Simulation summary

- cesium lithium rhenium oxide Cs2Li4ReO6 in P-3m1, on the lattice of Cs2Li4UO6: GGA-PBEsol density of states within about 0.4 eV of the Fermi level 0.348 states/eV per atom, spin polarisation near the Fermi level 56.28 %
- MgLi2SiTe4 in I-42m: PET-MAD-S 1.6 (machine-learned potential) (remark: without LO-TO splitting) highest zone-center phonon frequency 380 cm-1